[PBEsol] CdZn5SeTe5 (#156), +0.8% biaxial strain in the (11-20) plane: volume = 28.2 Å^3/atom
[PBE] Y2HfO5 (#63): computed band gap = 4.30 eV